crystal & space group & method & hole mass (at 11° from a) [m_e] & hole mass (at 18° from [1−10]) [m_e] \\
\hline
triclinic C₃₄H₂₂N₂S₆ & P1̄, #2 & r²SCAN+rVV10 & 1.2 & 2.7 \\